1. TiN (Fm-3m), Ru on N's site: r2SCAN partial charge on ruthenium from Bader analysis -1.30 e, local magnetic moment on Ru 0.0 Bohr magnetons, relaxation volume 13.8 Å³, shortest ruthenium-titanium distance 2.30 Å
2. Al$_{3}$Ta (I4/mmm, No. 139), vacancy on the aluminum sublattice ($\mathrm{V_{Al}}$), the 4d Al site, D022 structure: r2SCAN + dilute-defect thermodynamics (remark: not checked against measurements) low-T effective defect formation energy, E$_{f}$^eff, for the on-stoichiometry crystal 2.12 eV
3. HfO2 (Pca21), interstitial H next to interstitial H, charge 0, C1 symmetry, local vibrational mode: the highest of 4, mainly a stretch of H-H: r2SCAN (remark: the neighbours' giving way would lower it by roughly 1%) anharmonic fundamental wavenumber without mode coupling 3961 1/cm, anharmonic v = 0 → 2 transition wavenumber 7683 1/cm, anharmonic fundamental frequency with both H atoms replaced by D 2853 1/cm, ν(H)/ν(D) (anharmonic) 1.389, relative anharmonic shift from the harmonic wavenumber -5.7 %
4. SrMg$_{2}$Pd (Cmcm, No. 63), r2SCAN structure, axes a < c < b: HSE06 resistivity–mean free path product for transport along a, constant-λ approximation 15.0 ×10⁻¹⁶ Ω m², ρ₀λ product along b (constant mean free path approximation) 25.6 ×10⁻¹⁶ Ω m², (ρ₀λ)_c, constant mean free path 11.6 ×10⁻¹⁶ Ω m², ρλ (constant λ, from direction-averaged σ) 15.6 ×10⁻¹⁶ Ω m²
5. S substituting for Si at the Σ3 (112)[1-10] symmetric tilt grain boundary in fluorite CoSi2, 0.96 solute atoms per nm²: LAK + Landauer transport (remark: the same calculation in r2SCAN missed its lab check on pure metals' clean boundaries; may not be converged) solute-induced increase in specific grain boundary resistance -0.29 fΩ m², area-normalized resistance 1.51 fΩ m², mean electron reflectance 54.9 %, ballistic Landauer conductance per unit area 0.3632 ×10¹⁵ S/m²
6. LaRh$_{6}$Ge$_{4}$ (P$\bar{6}$m2, No. 187), r2SCAN structure: PBEsol + Boltzmann transport with a constant mean free path (remark: not checked against measurements) transverse Lorentz-force magnetoresistance Δρ/ρ (mean over three axes, B × MFP = 100 T nm) 1.3 %, transverse Lorentz-force magnetoresistance Δρ/ρ (mean over three axes, B × MFP = 1000 T nm) 36 %, longitudinal orbital magnetoresistance Δρ/ρ at Bℓ = 100 T nm, averaged over three axes 0.35 %, longitudinal orbital magnetoresistance Δρ/ρ at Bℓ = 1000 T nm, averaged over three axes 8.9 %
7. 4H-SiC, antimony incorporated on the carbon sublattice ($\mathrm{Sb_{C}}$), 4H polytype, hexagonal (h) C site, neutral, 1 unpaired electron, 1e20 defects/cm³, 300 K, relaxation-time approximation: HSE06 (partly with r2SCAN force constants) + T-matrix and Boltzmann transport (remark: the same calculation in r2SCAN missed its lab check; leaves out scattering by the defect's spin or reorientation; from a small supercell, whose images affect the defect strongly) frequency up to which the spectral thermal conductivity integrates to 50% of κ$_{lat}$ 2.6 THz, phonon mean free path ℓ at which the normalised accumulated κ is 50% 720 nm
8. the gas-phase reaction Y(iBu)3 → Y(iBu)2 + iBu: a collision-limit estimate on CCSD(T)//PBE0-D3(BJ) (remark: not checked against measurements) log10 of the upper limit to the high-pressure-limit rate constant (s⁻¹) at 200 °C -12.0, log10 of the upper limit to the high-pressure-limit rate constant (s⁻¹) at 300 °C -6.3, log10 of the upper limit to the high-pressure-limit rate constant (s⁻¹) at 400 °C -2.3
9. the gas-phase reaction ZnF2 + H2S → ZnF(SH) + HF: r2SCAN-D4//PBE0-D3(BJ) (remark: not checked against measurements; the reactants first form a complex; the barrier from the reactants' complex may be much higher) enthalpy of activation at 298 K (one step, relative to separated reactants) -28.1 kJ mol⁻¹
10. isolated K atom on a suspended pristine 1T-SnS$_{2}$ monolayer: HSE06+rVV10 on r2SCAN+rVV10 geometries (remark: the same calculation in r2SCAN+rVV10 missed its lab check) E$_{ads}$ at the most favorable site, referenced to the isolated atom, positive for binding 2.58 eV
11. the gas-phase dissociation LaCl2I → LaCl2 + I: PBE0-D3(BJ)//ωB97X-D3(BJ) (remark: not checked against measurements; includes a large, rough spin-orbit shift) bond dissociation energy D_0 3.84 eV
12. OH-covered wurtzite CoO(0001) (5.7 bridging OH/nm²) as a model for the native oxide on Co, reaction C5H7O2* + H2O → Hacac + OH* at a full inhibitor layer of acetylacetone (enol) (bound by Hacac + OH* → C5H7O2* + H2O; 2.8 per nm²), 1.40 nm² cell, gas at 10 Pa: transition-state theory on HSE06-D3(BJ)//r2SCAN+rVV10 (remark: r2SCAN+rVV10 missed its lab check on layers' densities and losses; a higher saddle may lie on the way; a lower path may exist; the saddle may be that of another motion) lg(k$_{rev}$/s⁻¹), T = 250 °C 12.6, log10 of the reactive sticking probability at 250 °C -11.0
13. sinoite (Si$_{2}$ON$_{2}$), rhenium incorporated on the silicon sublattice ($\mathrm{Re_{Si}}$): DD-RSH-CAM (remark: spin-orbit coupling matters here, and is left out; less sure for a partly filled d or f shell; a charge may not be stable; the carriers may be the host's own; the host's gap may be too wide) transition level ε(+2/+3) measured from the VBM 0.10 eV, transition level ε(+2/+3) measured down from the CBM 8.01 eV
14. β-Si$_{3}$N$_{4}$ (0001) facet functionalized with NH$_{2}$ at 6.0/nm² and NH at 6.0/nm², surface N atom (bonded to H and Si, and to Zr of the adsorbate; accepting an H bond from N; 0.1 Å above the adsorbate-free surface's top heavy atom) beside the adsorbed product of the step N-Zr(NMe2)3* + NH3 → N-Zr(NH2)(NMe2)2* + HNMe2 (earlier: Zr(NMe2)4 binds at N-H and loses NMe2 as HNMe2), coverage 0.67 per nm²: PBEsol ΔSCF on r2SCAN+rVV10 geometries (remark: its lab check passed, but had no case like this; the product may have lower forms) N 1s binding energy (referenced to the vacuum level of the adsorbate-free surface, calibrated to one measured line) 400.29 eV, N 1s BE shift from the substrate signal -0.26 eV
15. the reaction CH3N* → CH2N* + H* on Si-terminated TaSi2(10-12): optB88-vdW//rev-vdW-DF2 (remark: not checked against measurements; the surface itself rearranges) ΔE of reaction with adsorbates at infinite separation 0.45 eV
16. bare copper(111), tetrakis(ethylmethylamido)hafnium adsorbed on a full inhibitor layer of acetic acid (bound by AcOH → C2H3O2* + ½ H2; 6.7 per nm²), less one molecule per cell,, 1.48 nm² cell: transition-state theory on optB88-vdW//r2SCAN+rVV10 (remark: not checked against measurements; with estimated vibrations) 150 °C rate constant for desorption as the intact molecule, as log10(k/s⁻¹) 10.1, 250 °C rate constant for desorption as the intact molecule, as log10(k/s⁻¹) 12.1